When the (W(Mo)–O(S)) defect complex in 2H-molybdenum disulfide (2H polytype, at the measured lattice, charge 0, Cs symmetry, local vibrational mode: the highest of 3) is calculated with DFT (r2SCAN), the harmonic wavenumber is 558 cm-1 and the harmonic wavenumber (¹⁸O in place of ¹⁶O at the defect's O) is 531 cm-1.
We ran rev-vdW-DF2 on the band of the C-H stretch of CH2 bonded to C and N (the higher in wavenumber of 2 such; one mode per cell) at the reacting site after the step Ge-H* + Hf(NEtMe)4 → Ge-Hf(NEtMe)3* + HNEtMe on H-saturated Ge(100)-2×1 (two H per dimer, one on each Ge) (1.3 nm² cell) (remark: the product may have lower forms) and found that its harmonic wavenumber is 2961 cm-1.
We ran PBEsol at r2SCAN's lattice on the (H(i)–P(Si)) defect complex in zinc-blende SiGe (an ordered alloy, charge 0, C3v symmetry, local vibrational mode: the highest of 2, mainly a stretch of P-H) (remark: may depend on the cell's size and k-points; rough, as the stretch pulls hard on its neighbours) and found that its harmonic wavenumber is 1576 cm-1.
We ran HSE06 at r2SCAN's lattice on As on Si's site next to interstitial H in 4H-SiC (space group P63mc) (4H polytype, charge 0, Cs symmetry, local vibrational mode: the highest of 3) and found that its harmonic wavenumber is 1506 cm-1.
When the (O(i)–H(i)) defect complex in bixbyite indium oxide (space group Ia-3) (charge -1, C3 symmetry, local vibrational mode: the 4th highest of 5, mostly of atoms other than the defect's H and O) is calculated with DFT (r2SCAN) (remark: its lab check passed, but had no case like this), the harmonic wavenumber is 705 cm-1.
When the band of the Al-O stretch of O bonded to Al and Mo (mixed with the Mo-O stretch of O bonded to Al and Mo; motion of the slab's own bonds; one mode per cell) at the reacting site after the step MoO2Cl2 → MoO2Cl* + Cl* on bare AlN(10-10) (0.9 nm² cell) is calculated with rev-vdW-DF2 (remark: the product may have lower forms), the harmonic wavenumber is 647 cm-1.
When a gain peak (mostly the C-H stretch of CH3 bonded to N; the 3rd highest in wavenumber of 4 such) in the infrared difference spectrum (after less before, reacting groups only, field normal to the surface, 20 cm-1 line width) of the step Hf(NMe2)4 → Hf(NMe2)3* + NMe2* on bare Ru(0001) surface (1.0 nm² cell) is calculated with r2SCAN+rVV10 (remark: such values missed their lab check in r2SCAN+rVV10; the product may have lower forms), the harmonic wavenumber is 2832 cm-1.
We ran PBEsol at r2SCAN's lattice on the (H(i)–Pt(Si)) defect complex in silicon (charge +1, Cs symmetry, local vibrational mode: the 2nd highest of 2, mainly a stretch of Si-H) (remark: the structure may be metastable in r2SCAN; may depend on the cell's size and k-points) and found that its harmonic wavenumber is 787 cm-1.